AlCo4GeMn2 (space group P4/mmm, #123) (+3% uniaxial strain along [001]) was studied in r²SCAN+SOC, where its DOS within ~0.2 eV of EF equals 0.460 states/eV per atom, its maximum atom-resolved spin moment equals 3.124 μB and its maximum absolute m_orb over all atomic sites equals 0.013 μB.
Within BLYP, AlLaO6Pt (space group P312, #149) (-3% biaxial strain in the (10-10) plane) is found to have a DOS within ~0.2 eV of EF of 0.892 states/eV per atom, an E_strain of 14.57 meV/atom and a mean in-plane stress σ∥ (positive = tensile) of -5.693 GPa.
Within DFT (PBEsol), Ge4SSe5 (space group C2/m, #12) is found to have a DOS within ~0.2 eV of EF of 0.321 states/eV per atom.
BiCoLa4Sb (space group Amm2, #38) (+1.5% uniaxial strain along [100]) was studied in r²SCAN+rVV10, where its DOS within ~0.2 eV of EF equals 0.661 states/eV per atom, its E_strain equals 2.229 meV/atom and its applied uniaxial stress (σ > 0 for tension) equals 1.471 GPa.
Ca3MgZn3 (space group Imm2) was studied in SOGGA11, where its DOS within ~0.2 eV of EF equals 0.712 states/eV per atom.
C40 VSi2 (space group P6222) (+1% biaxial strain in the (11-20) plane, other dimensions held) was studied in DFT (PBEsol), where its DOS within ~0.2 eV of EF equals 0.602 states/eV per atom, its E_strain equals 3.896 meV/atom and its mean in-plane stress σ∥ (positive = tensile) equals 4.834 GPa.
Within rVV10, Mo2NbS3Se3 (space group Cm, #8) is found to have a DOS within ~0.2 eV of EF of 0.374 states/eV per atom.
Within r2SCAN meta-GGA, RhAgCuAl5 (space group P3m1) is found to have a DOS within ~0.2 eV of EF of 0.303 states/eV per atom.
Au5Zn3 (space group P4/mmm, #123) (at 10 GPa) was studied in DFT-LDA, where its DOS within ~0.2 eV of EF equals 0.234 states/eV per atom.
Within r2SCAN meta-GGA, AsW (space group P4/nmm, #129) (on the lattice of WSi) is found to have a DOS within ~0.2 eV of EF of 0.386 states/eV per atom, a ⟨vF⟩ of 7.269 10⁵ m/s, a Poisson's ratio (Voigt–Reuss–Hill average) of 0.286, a speed of sound (longitudinal, polycrystalline) of 6.049 km/s, an aggregate shear-wave velocity VS of 3.313 km/s and a ΘD (elastic) of 456.1 K.
Within DFT-LDA, AgAl3 (space group P63/mmc) is found to have a DOS within ~0.2 eV of EF of 0.426 states/eV per atom.
SiW (space group P213, #198) was studied in vdW-DF-C09, where its DOS within ~0.2 eV of EF equals 0.577 states/eV per atom.